V2AlC (space group P63/mmc), O bound to the C vacancy by DFT (r2SCAN) (remark: not checked against measurements) => log10 of the vacancy-to-host-atom ratio at which half of the oxygen is trapped at 100 °C -18.2, log10 of the vacancy-to-host-atom ratio at which half of the oxygen is trapped at 400 °C -10.4, log10 of the vacancy-to-host-atom ratio at which half of the oxygen is trapped at 800 °C -6.8
ZrC (space group Fm-3m), O bound to the Zr vacancy by r2SCAN+rVV10 on rescaled r2SCAN geometries (remark: not checked against measurements; the lone vacancy reconstructs, with host C displaced off the lattice sites) => log10 of the vacancy-to-host-atom ratio at which half of the oxygen is trapped at 100 °C -60.6, log10 of the vacancy-to-host-atom ratio at which half of the oxygen is trapped at 400 °C -33.2, log10 of the vacancy-to-host-atom ratio at which half of the oxygen is trapped at 800 °C -20.5